{"formula": "the reaction CCHCHCCHC* → CCHCHC* + CHC* on Ru(0001) precovered with 9.8 O per nm²", "case": "1.02 nm² cell", "xc": "harmonic transition-state theory on RPBE//rev-vdW-DF2", "remark": "the layer rearranges into a higher form than its reference, and a lower one may exist; the barrier may be too low, as DFT didn't follow the whole path", "log10 k_f(200 °C) in s⁻¹": -4.2, "log10 k_f(300 °C) in s⁻¹": -1.1, "log10 k_f(400 °C) in s⁻¹": 1.1, "log10 of the reverse reaction rate per site in s⁻¹ at unit coverages and 300 °C": 0.8}